| formula | system | theory | remark | result |
|---|---|---|---|---|
| bare Cu(111) | reaction Ru(EtCp)2 → C14H17Ru* + H* (by C-H scission; Ru(EtCp)2 = bis(ethylcyclopentadienyl)ruthenium) at a full inhibitor layer of benzenethiol (bound by PhSH → C6H5S* + ½ H2; 5.4 per nm²), less one molecule per cell,, 1.48 nm² cell | r²SCAN+rVV10 | an unconfirmed saddle; the inhibitors move aside, over an unknown barrier | Bader charge of the reacting C atom at the transition state -0.16 e; Bader charge of the reacting H atom at the transition state -0.14 e |
| clean (110) surface of tungsten | reaction Mo(cht)(CO)3 → C10H7MoO3* + H* (by C-H scission; Mo(cht)(CO)3 = tricarbonyl(cycloheptatriene)molybdenum) at a full inhibitor layer of aniline (bound by aniline → C6H6N* + ½ H2; 2.0 per nm²), 1.48 nm² surface unit cell | r²SCAN+rVV10 | - | Bader charge of the reacting C atom at the transition state -0.41 e; Bader charge of the reacting H atom at the transition state -0.17 e |
| clean (111) surface of platinum | reaction Hf(NMe2)4 → C8H23HfN4* + H* (by C-H scission; Hf(NMe2)4 = tetrakis(dimethylamido)hafnium) at a full inhibitor layer of 3-hexyne (bound by hexyne → C6H9* + ½ H2; 3.0 per nm²), less one molecule per cell,, 1.67 nm² surface unit cell | r²SCAN+rVV10 | - | Bader charge of the reacting C atom at the transition state 0.60 e; Bader charge of the reacting H atom at the transition state -0.04 e |
| bare Ru(10-10) | reaction SiMe3(NMe2) → C5H14NSi* + H* (by C-H scission; SiMe3(NMe2) = (dimethylamino)trimethylsilane), 0.92 nm² cell | r²SCAN+rVV10 | r2SCAN+rVV10's magnetism here may be an artefact | Bader charge of the reacting C atom at the transition state -0.95 e; Bader charge of the reacting H atom at the transition state -0.04 e |
| clean (110) surface of molybdenum | reaction Mo(CO)6 → Mo(CO)5* + CO* at a full inhibitor layer of aniline (bound by aniline → C6H6N* + ½ H2; 2.6 per nm²), 1.54 nm² surface unit cell | r²SCAN+rVV10 | - | Bader charge of the reacting C atom at the transition state 0.34 e |
| H-terminated 4H-SiC(000-1) | reaction SiH3(g) + H* → SiH4(g) (abstraction by a radical) at a surface C atom, 0.98 nm² surface cell | r²SCAN+rVV10 | charges from the smooth valence density | Bader charge on the reacting C atom in the transition state -2.19 e; Bader charge on the reacting H atom in the transition state -0.41 e; Bader charge on the reacting Si atom in the transition state 2.38 e |
| model SiOCH: methylated a-SiO2, 2.8 Si-CH3 nm⁻², 1.4 OH nm⁻² | reaction [CH2O3S]H* + RuO4 → [CH2O3S]ORuO2(OH)* at a full inhibitor layer of methanesulfonic acid (bound by MeSO3H + OH* → CH3SO3* + H2O; 0.7 per nm²), 1.45 nm² surface unit cell | r²SCAN+rVV10 | an unconfirmed saddle; one patch of a glass that a learned potential made; the slab may have a lower form | Bader charge of the reacting C atom at the transition state -0.24 e; Bader charge of the reacting H atom at the transition state 0.47 e |